Simulation summary

Formula  Space group  Functional  Result  expt.
La3Co2Si2N3  I4/mmm  PET-OMat-S (machine-learned potential)  Hill shear modulus 74.85 GPa; polycrystalline Young's modulus (Hill) 189.7 GPa; single-crystal elastic constant C11 211.3 GPa; single-crystal elastic constant C12 89.10 GPa; single-crystal elastic constant C13 88.92 GPa; single-crystal elastic constant C33 275.0 GPa  -
NbMoCuAl3  P63mc  PET-OMat-S (machine-learned potential)  Hill shear modulus 88.99 GPa; polycrystalline Young's modulus (Hill) 222.1 GPa; highest Gamma-point phonon wavenumber of the calculated cell 536.3 cm-1; mixing energy relative to Nb2CuAl3 and Mo2CuAl3 in the P63/mmc structure 1.683 meV per atom; Poisson's ratio (Voigt–Reuss–Hill average) 0.248; longitudinal sound speed in the polycrystalline material 6.524 km/s  -
Pb8S2Te5Se  P2/m  PET-OMAD-S (machine-learned potential)  Hill shear modulus 20.67 GPa; polycrystalline Young's modulus (Hill) 53.63 GPa; highest Gamma-point phonon wavenumber of the calculated cell 179.9 cm-1; mixing energy relative to Pb4SSe3 and Pb4STe3 in the R-3m structure 2.695 meV per atom; Poisson's ratio (Voigt–Reuss–Hill average) 0.297; longitudinal sound speed in the polycrystalline material 2.950 km/s  -
GeSe2  Fdd2  DFT (r2SCAN)  Hill shear modulus 12.63 GPa; polycrystalline Young's modulus (Hill) 31.20 GPa; Poisson's ratio (Voigt–Reuss–Hill average) 0.235; longitudinal sound speed in the polycrystalline material 2.836 km/s; S-wave velocity of the polycrystalline material 1.669 km/s; Debye temperature from elastic constants 181.1 K  GeSe2 (amorphous): shear modulus 10 GPa, Young's modulus 27.5 GPa
HfPtZn  Cmcm  PET-MAD-S 1.6 (machine-learned potential)  Hill shear modulus 67.62 GPa; polycrystalline Young's modulus (Hill) 176.6 GPa; Poisson's ratio (Voigt–Reuss–Hill average) 0.306; longitudinal sound speed in the polycrystalline material 4.121 km/s; S-wave velocity of the polycrystalline material 2.179 km/s; Debye temperature from elastic constants 281.7 K  -
LiCu2TaSe3S  Cm  SevenNet-0 (machine-learned potential)  Hill shear modulus 9.81 GPa; polycrystalline Young's modulus (Hill) 25.06 GPa; highest Gamma-point phonon wavenumber of the calculated cell 373.9 cm-1; mixing energy relative to LiCu2TaSe4 and LiCu2TaS4 in the P-42m structure -1.910 meV per atom; Poisson's ratio (Voigt–Reuss–Hill average) 0.278; longitudinal sound speed in the polycrystalline material 2.570 km/s  -
TiRu4SiGe2  Pmmm  DFT (PBEsol)  Hill shear modulus 98.98 GPa; polycrystalline Young's modulus (Hill) 262.3 GPa; mixing energy relative to TiRu4Si3 and TiRu4Ge3 in the Pmmm structure 13.56 meV per atom; Poisson's ratio (Voigt–Reuss–Hill average) 0.325; longitudinal sound speed in the polycrystalline material 6.251 km/s; S-wave velocity of the polycrystalline material 3.184 km/s  -
Mg3Sc4Cu  P4/mmm  MACE-MPA-0 (machine-learned potential)  Hill shear modulus 23.94 GPa; polycrystalline Young's modulus (Hill) 62.25 GPa; single-crystal elastic constant C11 93.65 GPa; single-crystal elastic constant C12 24.48 GPa; single-crystal elastic constant C13 47.93 GPa; single-crystal elastic constant C33 51.59 GPa  -